DFT results

1. amorphous SiO2 with 4.1 OH per nm², C atom (in C4H12NSi; bonded to 3 H and C; one of 2 alike) of the adsorbed product of the step O-H* + SiH2(NEt2)2 → O-SiH2(NEt2)* + HNEt2, coverage 0.69 per nm²: r2SCAN ΔSCF on r2SCAN+rVV10 geometries (remark: its lab check passed, but had no case like this; one small patch, and a learned potential made the glass; the surface is metastable, as it has a lower form; the product may have lower forms) C 1s core-level binding energy (CLBE, from the surface's pre-adsorption vacuum level, aligned to one measured peak) 290.17 eV